Calculated properties

Task: estimate the PET-OMAD-S (machine-learned potential) result for SrCaZn2Sn2 intermetallic (No. 156).
Answer: elastic constant C44 43.44 GPa, ν_VRH 0.212, longitudinal sound speed in the polycrystalline material 3.957 km s⁻¹, polycrystalline shear wave velocity 2.393 km s⁻¹ and Θ_D (elastic) 272.2 K

Task: estimate the PBEsol+DMFT result for MgIrCoAl (F-43m).
Answer: calculated electronic band gap 0.0 eV

Task: estimate the DFT (LDA) result for CaP2O4H4 (No. 15).
Answer: calculated largest energy gap near the Fermi level 5.198 eV and calculated energy gap between occupied and unoccupied states 5.198 eV

Task: estimate the DFT (LDA) result for a 2D form of GaCl (gallium monochloride) (No. 12) (1 monolayer).
Answer: electron affinity χ 4.2 eV

Q: What does DFT-r2SCAN give for the (1 1 0) face of Heusler ScPd2Ga (film thickness 15.6 Å)?
A: The N(E) within ~0.2 eV of E_F is 0.507 states/eV per atom.

Task: estimate the optB88-vdW result for a neutral C vacancy (next to 1 Nb and 5 Ta) in TiTa3NbC5 (Cm) (30-atom cell).
Answer: N(E) within ~0.4 eV of E_F 0.313 states/eV per atom

Task: estimate the mBEEF result for a neutral Zn vacancy in rocksalt zinc oxide (No. 225) (supercell size: 32 atoms).
Answer: net spin magnetic moment per cell 2 Bohr magnetons and largest local spin magnetic moment μ_spin 0.140 Bohr magnetons

Task: estimate the DFT-HSE06 result for the (0 0 1) face of HfCrAl4 intermetallic (No. 51) (film thickness 13.1 Å).
Answer: N(E) within ~0.2 eV of E_F 0.274 states/eV per atom, near-E_F spin polarization 20.48 % and largest local spin magnetic moment μ_spin 3.707 Bohr magnetons

Q: What does optB88-vdW give for the neutral Ga self-interstitial in YPdGa2Al4 intermetallic (No. 123) (supercell size: 32 atoms)?
A: The N(E) within ~0.4 eV of E_F is 0.259 states/eV per atom.

Task: estimate the PBEsol+D3(BJ) result for the (11-20) surface of Cd3ZnS2Te2 (P3m1) (10.7 Å film) (remark: doubtful: it includes the strain energy of another functional's geometry).
Answer: surface energy 0.5 J m-2

Task: estimate the PET-OMAD-S (machine-learned potential) result for Ga5N3SeS2 (No. 25).
Answer: formation enthalpy -0.5 eV per atom

Q: What does DFT-HSE06 give for substitutional N on the S site in ZrS (zirconium monosulfide) (No. 129) (1/16 substitution) (remark: doubtful: it includes the strain energy of another functional's geometry)?
A: The energy of substitution is 0.6 eV.